First-principles data

With PBEsol ΔSCF on r2SCAN+rVV10 geometries, we obtain for an Al atom (in AlCl2; bonded to 2 Cl, and to 3 O of the surface) of the adsorbed product of the step O-H* + AlCl3 → O-AlCl2* + HCl on hydroxylated α-Al2O3(0001), with 15.3 bridging OH per nm² (coverage 0.73 per nm²) (remark: not checked against measurements; the product may have lower forms) a core-level Al 2p3/2 binding-energy shift (relative to Al bonded to 3 Cl in gaseous AlCl3) of -3.98 eV.
With DFT-HSE06, we obtain for an adatom of Se on the Se face on free-standing monolayer WSSe (Janus 2H) (remark: not checked against measurements) a formation energy when neutral (from solid Se) of 1.46 eV.
With r2SCAN ΔSCF on r2SCAN+rVV10 geometries, we obtain for a Hf atom (in C6H15HfN2; bonded to 2 N and C, and to 2 O of the surface) of the adsorbed product of the step O-Hf(NEtMe)3* → O-Hf(NEtMe)(NMeCHMe)* + HNEtMe (earlier: Hf(NEtMe)4 binds at O-H and loses NEtMe as HNEtMe) on α-cristobalite SiO2(101) slab with single (Q3) silanols at a coverage of 4.9 nm⁻² (at a coverage of 0.61/nm²) (remark: not checked against measurements; the product may have lower forms; less sure for a transition metal in a compound) a core-level Hf 4f7/2 binding-energy shift (relative to Hf bonded to 4 N in gaseous Hf(NEtMe)4) of 0.72 eV, an initial-state part of the Hf 4f7/2 shift (relative to Hf bonded to 4 N in gaseous Hf(NEtMe)4) of 1.01 eV and a final-state (screening) part of the Hf 4f7/2 shift (relative to Hf bonded to 4 N in gaseous Hf(NEtMe)4) of -0.29 eV.
With RPBE ΔSCF on r2SCAN+rVV10 geometries, we obtain for an O atom (bonded to C; one of 3 alike) of intact adsorbed Co(CO)3(NO) on clean CoSi2(111) surface with Si–Co–Si trilayer termination (at a coverage of 0.91/nm²) (remark: not checked against measurements; at best metastable, as a reacted form is lower) a core-level O 1s binding-energy shift (relative to O bonded to C in gaseous Co(CO)3(NO), after adding the adsorbate-free surface's work function) of -2.01 eV.
Calculations on CH3CH on Mo(111) with optB88-vdW//rev-vdW-DF2 (remark: the same calculation in rev-vdW-DF2 missed its lab check) yield a formation energy (against CH4(g) and H2(g)) of 1.15 eV.
Calculations on interstitial Cl in NiAl in Pm-3m (under 1 bar of Cl2, if no compound forms) with PBEsol on rescaled r2SCAN geometries (remark: not checked against measurements; the small cell strains the interstitial, raising its energy) yield a log10 of the solubility in Cl atoms per host atom (100 °C) of -74.4, a log10 of the solubility in Cl atoms per host atom (400 °C) of -43.1 and a log10 of the solubility in Cl atoms per host atom (800 °C) of -28.5.
Calculations on a surface Al atom (bonded to 6 Ru and 4 Al, and to Hf of the adsorbate; 0.1 Å above the adsorbate-free surface's top heavy atom) beside intact adsorbed HfCp(NMe2)3 on pristine RuAl(110) (at a coverage of 1.00/nm²) with r2SCAN ΔSCF on r2SCAN+rVV10 geometries (remark: its lab check passed, but had no case like this; partly dissociated, with a bond stretched by over 18%; its calibration, in a metal, may not carry over; at best metastable, as a reacted form is lower) yield a core-level Al 2p3/2 binding energy (from the Fermi level, calibrated to one measured line) of 72.07 eV.
With DFT-HSE06, we obtain for Sn on a lattice site neighboring interstitial C in Si (charge -1, spin 1/2, about Cs symmetry, nucleus: Si with 4 Si at 2.35 to 2.36 Å, 4.17 Å from the atom with the most spin) (remark: probably depends on the cell's size) a net spin on the atom (in its Voronoi cell) of 0.002 electrons, a net s spin on the atom (in its PAW sphere) of 0.002 electrons and a net p spin on the atom (in its PAW sphere) of -0.001 electrons.
With DFT-r2SCAN, we obtain for a Ga atom (with a share of the trapped electrons; neighbours O at 1.90, 1.91 and 1.95 Å; nearest metal In at 2.73 Å; 2.55 Å from the defect) at an O vacancy holding one H (charge -1; as H on metal; the missing O was bonded to 3 Ga; nearest metals Ga at 1.9 Å, Ga at 2.4 Å, Ga at 2.5 Å, Ga at 2.7 Å and Zn at 3.4 Å) in a-InGaZnO4 model prepared by cooling at 3 K/ps (remark: such values missed their lab check; a learned potential made the glass; it may ionize in a larger cell; metals trap two of the electrons, and in HSE06 such forms are almost never as stable as charge +1; the sign means little, as η is near 1) a quadrupole coupling C_Q of ⁷¹Ga of 14.7 MHz and a field-gradient asymmetry η of 0.89.
With RPBE//r2SCAN+rVV10, we obtain for the reaction Hf(OiPr)* + 3 Cl* → Hf vacancy + HfCl3(OiPr)(g) at a top Hf atom (originally bonded to 4 O and 3 Cl) on chlorinated m-HfO2(-111) with 9.2 Cl/nm² (periodic surface cell, 1.31 nm² in area) (remark: not checked against measurements; a state may be metastable; includes the strain of a crowded layer; may include a rearrangement of the surface) a desorption energy of the etch product of -0.43 eV.
Calculations on an O atom (bonded to 1 In and 3 Zn; 3.51 Å from the defect) at interstitial H (charge -1; as a hydroxyl; nearest metals Zn at 2.3 Å, In at 2.5 Å, In at 2.6 Å, In at 2.8 Å and In at 2.8 Å) in amorphous In-Zn oxide (In:Zn = 1:1) with HSE06 on r2SCAN geometries (remark: such values missed their lab check; a learned potential made the glass; metals trap two of the electrons, and in HSE06 such forms are almost never as stable as charge +1; includes a lasting rearrangement of the glass) yield a quadrupole coupling C_Q of ¹⁷O of 2.20 MHz.
Calculations on P42/nmc-phase ZrO2 whose cation sites are 3.12% Zn and whose O sites are 1.56% vacant, the vacancies compensating the dopant (εxx = εyy = 0% referred to the polar phase's (111) plane, this phase's own lowest-energy orientation, one SQS realization, Zr31ZnO63) with r2SCAN+rVV10 yield an effective coordination number of Zn of 3.7, a mean bond length of Zn of 1.978 Å, an effective coordination number of Zr of 6.6, a mean bond length of Zr of 2.152 Å, an effective coordination number of O of 3.3 and a mean bond length of O of 2.148 Å.
Calculations on the gas-phase dissociative ionization e⁻ + Pb(OH)2 → Pb(OH)⁺ + OH + 2 e⁻ with B2GP-PLYP-D3(BJ)//ωB97X-D3(BJ) (remark: not checked against measurements) yield a thermochemical threshold energy at 0 K of 10.35 eV.
With ωB97M-V//PBE0-D3(BJ), we obtain for the gas-phase reaction [Lu(NEt2)3]2 → 2 Lu(NEt2)3 (remark: not checked against measurements) a dissociation enthalpy at 298 K of 251.5 kJ/mol, a Gibbs energy of reaction at 298 K and 1 bar of 178 kJ/mol, a Gibbs energy of reaction at 500 K and 1 bar of 128 kJ/mol and a Gibbs energy of reaction at 700 K and 1 bar of 80 kJ/mol.
Calculations on substitutional Sc on the Ga site neighboring a vacant Ga site in GaN (net spin moment: 2 μB for charge -1, 1 μB for charge -2) with DFT-r2SCAN (remark: such energies were too low in their lab check) yield a vertical emission energy if radiative (electron capture at charge -1) of 0.66 eV, a vertical photoionization energy (electron release from charge -2) of 1.43 eV, a vertical emission energy if radiative (hole capture at charge -2) of 0.93 eV and a vertical photoionization energy (hole release from charge -1) of 1.70 eV.
With RPBE//rev-vdW-DF2, we obtain for Cp adsorbed on Si-terminated hexagonal MoSi2(10-11) (remark: the same calculation in rev-vdW-DF2 missed its lab check) a formation energy (against CH4(g) and H2(g)) of 6.74 eV.
With r2SCAN + SOC + Boltzmann transport with a constant relaxation time, we obtain for B2 RhTi (after r2SCAN structural relaxation) (remark: the same calculation in r2SCAN missed its lab check on Hall coefficients for a constant mean free path; the lattice has imaginary phonons at 295 K in one or more functionals) an ordinary weak-field Hall coefficient at 295 K (negative if electron-like) of -0.670 ×10⁻¹⁰ m³/C.
With DFT-PBEsol, we obtain for diffusion of the Pt(Nb)-Vac(Nb) complex in Nb (path: the lowest for long-range travel) (remark: this method makes the host too soft in shear; an unconfirmed saddle; this method missed its lab check) a migration barrier at a hydrostatic volume change of -1.5% of 1.514 eV, a migration barrier at a hydrostatic volume change of +1.5% of 1.484 eV, a migration barrier at -2% biaxial strain in the (110) plane in the most favourable orientation of 1.406 eV, a migration barrier at +2% biaxial strain in the (110) plane in the most favourable orientation of 1.425 eV, a migration barrier at -1% strain under uniaxial stress along [100] in the most favourable orientation of 1.500 eV and a migration barrier at +1% strain under uniaxial stress along [100] in the most favourable orientation of 1.503 eV.
With DFT-HSE06, we obtain for Al on Pt's site in a stack of amorphous HfO2 between Pt(111) electrodes (interface 1, first electrode layer from the oxide, 1 oxygen and 9 platinum neighbours, N = 9.9×10¹³ cm⁻²) (remark: one site in one model; run without spin; only its sign was checked against measurements) a shift of the electron barrier (positive if the effective work function rises) of -0.06 eV.
With r2SCAN-D4//ωB97X-D3(BJ), we obtain for the gas-phase dissociative electron attachment e⁻ + GaMe2(SiMe3) → GaMe(SiMe3) + CH3⁻ (remark: not checked against measurements) a thermochemical threshold energy at 0 K of 2.99 eV.
With r2SCAN+rVV10, we obtain for a short-circuited metal-ferroelectric-metal capacitor of P4mm BaTiO3(001) with SrO-terminated SrRuO3(001) as the metal (13 cation layers, TiO2-terminated, cubic perovskite SrRuO3 strained to match the film, abrupt interfaces, single domain) (remark: not checked against measurements) an out-of-plane electric field in the film (negative if it opposes the polarization) of -2.3 MV/cm.
With DFT-r2SCAN, we obtain for a native Ca interstitial in CaSi2 in R-3m (remark: not checked against measurements) an effective formation energy (stoichiometric crystal at 300 °C) of 3.96 eV.
Calculations on the gas-phase reaction NiHBr → Ni + HBr with PBE0-D3(BJ) (remark: not checked against measurements; the saddle lies below the separated products) yield an activation enthalpy at 298 K (one step) of 155.9 kJ/mol and an activation entropy at 298 K and 1 bar (one step) of 0 J/(mol K).
With PBEsol + Boltzmann transport with a constant mean free path, we obtain for hexagonal Nb5Ge3 (after r2SCAN structural relaxation) (remark: the same calculation in r2SCAN missed its lab check; the mean Hall coefficient's sign depends on the scattering that is assumed) an apparent carrier density from the size of the mean Hall coefficient at 295 K of 1.39 ×10²² cm⁻³ and a Hall mobility at 295 K per nm of mean free path of 1.64 cm²/(V s).
With r2SCAN+rVV10, we obtain for H2O2 adsorbed on chlorinated rutile TiO2(110) with 2.6 terminal and 2.6 bridging Cl per nm² (molecularly adsorbed at 0.87 per nm²) (remark: at best metastable, as a reacted form is lower in r2SCAN+rVV10) a deformation energy of the surface of 0.28 eV, a deformation energy of the adsorbate of 0.03 eV, an interaction energy of the deformed adsorbate and surface of -1.65 eV, a nonlocal dispersion term of the adsorption energy of -0.26 eV, a zero-point energy change on adsorption of 0.08 eV and a highest harmonic wavenumber of the adsorbate of 3536 cm-1.
Calculations on the reaction Ti(N(CH3)2)(NH2)(Cp)* + H* → Ti(NH2)(Cp)* + HN(CH3)2* on N/Ti-terminated TiN(100) with RPBE//rev-vdW-DF2 (remark: the saddle is only one stage's, and another may be higher; DFT didn't follow the whole path) yield an activation barrier from the separately adsorbed reactants of 1.34 eV.
Calculations on CH3CH(CH3)OH on Ni(111) with r2SCAN+rVV10//rev-vdW-DF2 (remark: the same calculation in rev-vdW-DF2 missed its lab check) yield an adsorption energy (negative if bound) of -0.90 eV and a formation energy (against CH4(g), H2O(g) and H2(g)) of 1.47 eV.
With scalar-relativistic MP2, we obtain for an isolated neutral Co–Os atom pair (lowest state found, referenced to the free atoms) (remark: not checked against measurements) an interaction energy (0.35 Å apart) of 7347.7 eV and an interaction energy (0.9 Å apart) of 231.9 eV.
With PBE0-D3(BJ)/SMD//B3LYP-D4, we obtain for the aqueous oxidation of the Si-H bond of Si(OH)F2-H by HO2⁻ (3 further explicit waters, etchant at 1 mol/L, multistep oxidation) (remark: this method missed its lab check; the vibrations don't confirm a saddle) a Gibbs energy of the first transition state relative to the separated reactants (Si-O forms, 25 °C) of 21.6 kJ/mol.
Calculations on Mo(OH)(ads) → MoO(ads) + H(ads) on Si-terminated Mo3Si(110) with rev-vdW-DF2 (remark: the barrier may be too low, as DFT didn't follow the whole path) yield a O-H distance in the transition state (breaking bond) of 1.37 Å, a magnitude of the transition state's imaginary frequency (rigid slab) of 1452 cm-1, a net Bader charge on the adsorbate in the transition state of 0.12 e and a zero-point correction to the forward barrier of -0.13 eV.
With ωB97M-V//r2SCAN+rVV10, we obtain for the etch step (*N)2SiF2 + HF(g) + NH3(g) → (*N)SiF3 + *NH + NH3(g) (HF breaking the Si-N back bond, with NH3 as the proton's relay; once the site has reacted with 1 HF) on β-Si3N4(10-10) with 4.5 NH2 and 4.5 NH per nm² (1.32 nm² cell) (remark: not checked against measurements; other bonds change too) a reaction energy (from the separated reactants to the separated products, at the best site found) of -1.14 eV.
With rev-vdW-DF2//r2SCAN+rVV10, we obtain for the reaction Hf(C2H5)2* + 2 F* → Hf vacancy + HfF2(C2H5)2(g) at a top Hf atom (originally bonded to 6 F) on (100) HfF4 (periodic surface cell, 1.52 nm² in area) (remark: not checked against measurements) a desorption energy of the etch product of 2.42 eV.